Simulation summary

At the level of a mean-field microkinetic model on RPBE//rev-vdW-DF2 (worse than guessing on published processes), thermal ALD of TiSi2 on Si-terminated C49-TiSi2(021) (axes a < c < b) from Ti(CH3)2Cp2, then Si3H8 (doses: 10 Pa for 2 s then 100 Pa for 10 s, with 5 s purges) (remark: this model missed its lab check; the model has no sink for the precursor's carbon, so any that stays limits growth; no growth of TiSi2; that may be false, as this functional puts deposition too far uphill) shows a net growth per cycle (GPC) of Si at 400 °C of 0.00 atoms/nm² and a net growth per cycle (GPC) of Ti at 400 °C of 0.00 atoms/nm². According to PBEsol ΔSCF on r2SCAN+rVV10 geometries, a surface Al atom (bonded to 9 Al, and to Zr of the adsorbate; 0.2 Å above the adsorbate-free surface's top heavy atom) beside intact adsorbed ZrCp(NMe2)3 on pristine aluminum (111) substrate (coverage 0.91 × 10¹⁴ cm⁻²) (remark: its lab check passed, but had no case like this; partly dissociated, with a bond stretched by over 18%) has a binding energy of the Al 2p3/2 photoemission line (zero at the Fermi level, calibrated using one measured line) of 72.51 eV and a XPS chemical shift of Al 2p3/2 from the substrate component of -0.13 eV. According to r2SCAN+rVV10 with HSE06 band edges + a hydrogenic model with r2SCAN's band mass, substitutional Se on the Sb site (Se_Sb) in Al4Sb3As (space group No. 215) (alloy with ordered site occupancies, growth conditions best suited to forming the defect, μ_Se − μ_Se(elemental) = -1.65 eV, μ_Sb − μ_Sb(elemental) = -0.48 eV) (remark: not checked against measurements) has a formation energy at the VBM for charge state 0 of 1.07 eV. At the r2SCAN+rVV10//rev-vdW-DF2 level, the reaction iPr-dad* → CH3CH(CH2)NCHCHNCH(CH3)CH3* + H* on Al-terminated NiAl(100) (iPr-dad: 1,4-diisopropyl-1,4-diazabutadiene) (remark: not checked against measurements) shows a reaction energy with each species adsorbed separately of -0.69 eV.